First-principles data

Formula & Space group & Theory & Remark & Result \\
\hline
Fe3O2(O2)3 & R-3m, rhombohedral & r2SCAN+U & - & largest atomic moment 3.86 μB; magnetisation 0.00 T; size of the spin polarisation at Fermi level 0.00 %; lead of parallel spins over the best other order -168 meV per magnetic atom \\
Ba24FeSn7O40 & C2, monoclinic & r2SCAN & the magnetic order is undecided & largest atomic moment 2.84 μB; magnetisation 0.03 T; lead of parallel spins over the best other order 0.0 meV per magnetic atom \\